Simulation summary

Formula	Space group	Functional	Result
Mn3WO6	R3, no. 146	r²SCAN+U	effective density of states in the valence band at 300 K 5.8e+20 per cm³; E(VB) − E(VB−1) in the spin channel of the valence-band maximum 0.07 eV; E_VBM − E_VBM(opposite spin) 0.10 eV
C15H9NO2	P-1, no. 2	r²SCAN+rVV10	electron effective mass along a 2.5 m₀; me* at 6° from b 32 m₀
SrInF5	C2/c, no. 15	r2SCAN	slope of Eg versus pressure 55.7 meV/GPa; theoretical bandgap volume deformation potential αV -5.23 eV; theoretical dE_g^dir/d ln V -5.23 eV; modulus of hydrostatic compression 93.9 GPa
Ti2Rh5Al	Pbam	r2SCAN	second-order elastic constant C11 403 GPa; second-order elastic constant C12 121 GPa; second-order elastic constant C13 169 GPa; second-order elastic constant C22 372 GPa; second-order elastic constant C23 195 GPa; second-order elastic constant C33 334 GPa
Sr2Ir2GaSn3	Cm	r2SCAN	mean Sr Bader volume 19.3 Å^3; mean Ir Bader volume 26.6 Å^3; mean Ga Bader volume 19.3 Å^3; mean Sn Bader volume 26.0 Å^3
PbRe2O8	P31m	r2SCAN	energy spacing of the two uppermost valence bands 0.01 eV
HfRuIr2	P4/mmm, no. 123	r2SCAN	volume-normalized absorption cross section of a small nanosphere in water (400–700 nm) 14 μm²/μm³; volume-normalized absorption cross section of a small nanosphere in water (700–1350 nm) 4.0 μm²/μm³
Tl4Ag6S5	P31m, no. 157	r²SCAN+rVV10	Ag-site Vzz -19.9 ×10²¹ V/m²; quadrupole asymmetry parameter for silver 0.29
Sr2NiPdAl4	Amm2	r2SCAN	volume-normalized absorption cross section of a small nanosphere in water (400–700 nm) 24 μm²/μm³; volume-normalized absorption cross section of a small nanosphere in water (700–1350 nm) 7.2 μm²/μm³
MoAl5	P321, no. 150	r2SCAN	mean Mo Bader volume 25.2 Å^3; mean Al Bader volume 13.1 Å^3
SrCu4SbP2	P4/mmm, no. 123	r2SCAN	density of states at the Fermi energy 0.31 per eV per atom
Ca3CuZn8	R3m, no. 160	r2SCAN	real part ε1 of the complex permittivity for 633 nm light -13; optical dielectric constant (imaginary part, 633 nm) 18